Simulation summary

nitrogen incorporated in place of oxygen in an amorphous oxide of In, Ga and Zn in the atomic ratio 3:1:2
functional: r2SCAN
remark: a learned potential made the glass; not checked against measurements, and a related check on crystals missed; the sites that gave a value needn't be typical
site-to-site spread (1σ) in the reaction energy of filling V_O from ½N₂ (empty q = 0, filled q = -1, E_F at the CBM): 0.32 eV
site-to-site spread (1σ) in the reaction energy of filling V_O from ½N₂ (empty q = +2, filled q = -1, E_F at the CBM): 0.89 eV